Calculated properties

- NbNiSi (space group No. 216): PBE formation enthalpy -0.38 eV per atom
- Ag5AuIn2 (space group No. 21), -1.6% strain applied along the [010] axis: PBEsol (remark: doubtful: the k-mesh, or the interpolation on it, may be too coarse) average DOS within approximately ±0.2 eV of the Fermi level 0.309 states/eV per atom